DFT results

Q: What does DFT-r2SCAN give for MnCu5 (C2/m) (transition: Curie)?
A: The magnetic disordering energy is 27 meV per spin, the retention of local moment size upon spin disordering is 101 % and the pressure difference Δp (magnetically disordered minus ordered) is 0.3 GPa.